Se4Tm2Yb [Pnma, #62]
functional: r²SCAN+rVV10
average Bader volume of Tm: 15.1 Å^3
average Bader volume of Yb: 16.7 Å^3
average Bader volume of Se: 32.3 Å^3

Al3RuSc3Sn2 [P-62m, #189]
functional: r2SCAN
tin electric field gradient (V_zz): -7.98 ×10²¹ V/m²
η_Q(Sn): 0.00